DFT results

r2SCAN+D3(BJ)-ATM gives a (100) slab of strontium selenite (SrSeO3) in No. 62 (18.7 Å thin film) a calculated VBM–CBM gap of 4.19 eV.